DFT results

- cubic antiperovskite Ca3GeO (Pm-3m), temperature: 300, bands: hse06, doping: 20: Boltzmann transport at a constant relaxation time (r2SCAN's bands fitted to HSE06's, with spin-orbit coupling) Seebeck coefficient at 300 K and a hole concentration of 10²⁰ cm⁻³ in the constant relaxation time approximation 61 μV K⁻¹, transport effective mass of holes for p = 10²⁰ cm⁻³ at 300 K 0.21 m_e, N_v*K* for holes (p = 10²⁰ cm⁻³, T = 300 K) 3.2, p-type PF_max (300 K, τ = 10 fs) 3.8 μW/(cm K²), peak thermoelectric power factor (PF) for holes along the most favourable axis at 300 K with a constant relaxation time of 10 fs 3.8 μW/(cm K²), thermoelectric power factor (PF) anisotropy ratio, best/worst axis, with hole doping optimised for the best axis (T = 300 K) 1.0
- Li2LaScCd2Sb4 (P-3m1), temperature: 300, bands: hse06, doping: 20: Boltzmann transport at a constant relaxation time (r2SCAN's bands fitted to HSE06's, with spin-orbit coupling) Seebeck coefficient at 300 K and a hole concentration of 10²⁰ cm⁻³ in the constant relaxation time approximation 53 μV K⁻¹, transport effective mass of holes for p = 10²⁰ cm⁻³ at 300 K 0.31 m_e, N_v*K* for holes (p = 10²⁰ cm⁻³, T = 300 K) 1.4, p-type PF_max (300 K, τ = 10 fs) 2.7 μW/(cm K²), peak thermoelectric power factor (PF) for holes along the most favourable axis at 300 K with a constant relaxation time of 10 fs 3.3 μW/(cm K²), thermoelectric power factor (PF) anisotropy ratio, best/worst axis, with hole doping optimised for the best axis (T = 300 K) 2.5
- cadmium tin telluride (CdSnTe2) (I-42d, No. 122), temperature: 300, bands: hse06, doping: 20: Boltzmann transport at a constant relaxation time (r2SCAN's bands fitted to HSE06's, with spin-orbit coupling) Seebeck coefficient at 300 K and a hole concentration of 10²⁰ cm⁻³ in the constant relaxation time approximation 188 μV K⁻¹, transport effective mass of holes for p = 10²⁰ cm⁻³ at 300 K 0.56 m_e, N_v*K* for holes (p = 10²⁰ cm⁻³, T = 300 K) 6.1, p-type PF_max (300 K, τ = 10 fs) 22.7 μW/(cm K²), peak thermoelectric power factor (PF) for holes along the most favourable axis at 300 K with a constant relaxation time of 10 fs 29.9 μW/(cm K²), thermoelectric power factor (PF) anisotropy ratio, best/worst axis, with hole doping optimised for the best axis (T = 300 K) 3.6
- CuSbTeSe (R3m, No. 160), temperature: 300, bands: hse06, doping: 20: Boltzmann transport at a constant relaxation time (r2SCAN's bands fitted to HSE06's, with spin-orbit coupling) Seebeck coefficient at 300 K and a hole concentration of 10²⁰ cm⁻³ in the constant relaxation time approximation 195 μV K⁻¹, transport effective mass of holes for p = 10²⁰ cm⁻³ at 300 K 0.85 m_e, N_v*K* for holes (p = 10²⁰ cm⁻³, T = 300 K) 3.6, p-type PF_max (300 K, τ = 10 fs) 25.5 μW/(cm K²), peak thermoelectric power factor (PF) for holes along the most favourable axis at 300 K with a constant relaxation time of 10 fs 29.2 μW/(cm K²), thermoelectric power factor (PF) anisotropy ratio, best/worst axis, with hole doping optimised for the best axis (T = 300 K) 1.2
- Hf4Te3Se5 (Pm, No. 6), temperature: 300, bands: hse06, doping: 20: Boltzmann transport at a constant relaxation time (r2SCAN's bands fitted to HSE06's, with spin-orbit coupling) Seebeck coefficient at 300 K and a hole concentration of 10²⁰ cm⁻³ in the constant relaxation time approximation 59 μV K⁻¹, transport effective mass of holes for p = 10²⁰ cm⁻³ at 300 K 0.23 m_e, N_v*K* for holes (p = 10²⁰ cm⁻³, T = 300 K) 2.7, p-type PF_max (300 K, τ = 10 fs) 7.5 μW/(cm K²), peak thermoelectric power factor (PF) for holes along the most favourable axis at 300 K with a constant relaxation time of 10 fs 17.0 μW/(cm K²), thermoelectric power factor (PF) anisotropy ratio, best/worst axis, with hole doping optimised for the best axis (T = 300 K) 368.1
- tin germanide (Sn3Ge) (I-42d, No. 122), temperature: 300, bands: hse06, doping: 20: Boltzmann transport at a constant relaxation time (r2SCAN's bands fitted to HSE06's, with spin-orbit coupling) Seebeck coefficient at 300 K and a hole concentration of 10²⁰ cm⁻³ in the constant relaxation time approximation 60 μV K⁻¹, transport effective mass of holes for p = 10²⁰ cm⁻³ at 300 K 0.31 m_e, N_v*K* for holes (p = 10²⁰ cm⁻³, T = 300 K) 1.6, p-type PF_max (300 K, τ = 10 fs) 3.1 μW/(cm K²), peak thermoelectric power factor (PF) for holes along the most favourable axis at 300 K with a constant relaxation time of 10 fs 3.1 μW/(cm K²), thermoelectric power factor (PF) anisotropy ratio, best/worst axis, with hole doping optimised for the best axis (T = 300 K) 1.0